[r2SCAN] Zr5Si2Te [I4/mcm], (101) surface, ending in half a plane of Zr over Zr and Si: surface energy = 1.99 J/m²
[r2SCAN] Zr₃O(10-10) surface [R-3c], top layer Zr₃O, then Zr₃O: surface energy = 1.94 J/m²
[r2SCAN] Ba2ZnSi2O7 [C2/c], (010) surface, ending in 2 Ba over 2 O: surface energy = 0.84 J/m²
[r2SCAN+rVV10] rock-salt SnSe(110) surface [Fm-3m], top layer half a layer of SnSe, then SnSe: surface energy = 0.35 J/m²
[r2SCAN] BaLaCuO₂(BO₃) [P4bm], (100) surface plane, top layer half a layer of O, then O: surface energy = 1.05 J/m²
[r2SCAN+rVV10] β-V₂O₅(10-2) surface, top layer half a layer of O, then O (out of VO), O, V, V (out of VO), half a layer of O and O: surface energy = 0.40 J/m²
[r2SCAN+rVV10] Pb₃SI₃Br(10-1) surface [P2₁/m], top layer I (out of PbIBr), then PbBr (out of PbIBr) and Pb: surface energy = 0.22 J/m²
[r2SCAN] Sm₂SCl₄(311) surface [C2/c], top layer half a layer of Cl, then half a layer of Cl and SCl: surface energy = 0.35 J/m²
[r2SCAN] HoAu₂(110) surface [I4/mmm], top layer HoAu₂, then HoAu₂: surface energy = 1.05 J/m²
[r2SCAN] SrSc₃(BO₃)₄(01-12) surface [R32], top layer half a layer of O, then ScB, half a layer of O and O: surface energy = 0.94 J/m²
[r2SCAN+rVV10] Tl2HfSe3 [P21/m], (10-1) surface, ending in Tl over Se: surface energy = 0.27 J/m²
[r2SCAN] Mg2RuO4 [P4122], (110) surface, ending in half a plane of Mg over Mg2Ru2O6: surface energy = 1.42 J/m²
[r2SCAN+rVV10] C10H10Cl4MnN2 [C2/c], (110) surface, ending in HCl over Mn: surface energy = 0.30 J/m²
[r2SCAN] Sc₄SiS₂(001) surface [Cmcm], top layer half a layer of Sc, then S, Sc and ScSi: surface energy = 1.21 J/m²
[r2SCAN+rVV10] Ba₁₂Ga₃O₄(100) surface [Im-3], top layer half a layer of O, then 2 Ba: surface energy = 0.65 J/m²
[r2SCAN] K₂In₂B₂P₄O₁₆(OH)₂(001) surface [P-1], top layer O, then K: surface energy = 0.55 J/m²
[r2SCAN+rVV10] LaSe₂(100) surface [P4/nmm], top layer LaSe₂, then LaSe₂: surface energy = 0.98 J/m²
[r2SCAN+rVV10] La₂TeS₂(10-10) surface [P-3m1], top layer half a layer of Te, then LaS: surface energy = 0.84 J/m²
[r2SCAN] Ta₅NbC₆(10-1) surface [C2/m], top layer Ta₅NbC₆, then Ta₅NbC₆: surface energy = 1.69 J/m²
[r2SCAN] A15 Mo₃Ga(110) surface, top layer half a layer of Ga, then Mo: surface energy = 2.81 J/m²
[r2SCAN] sillimanite-type LiZn(SO₄)F(101) surface, top layer half a layer of Li, then F: surface energy = 0.68 J/m²
[r2SCAN] TiGeSi(110) surface [Cmcm], top layer Ti, then Si: surface energy = 1.71 J/m²
[r2SCAN+rVV10] Bi₂AsS₂(100) surface [C2/m], top layer Bi, then S and As: surface energy = 0.64 J/m²
[r2SCAN] Y₂IrO₆(10-2) surface [P2₁/c], top layer O, then O and Y: surface energy = 0.74 J/m²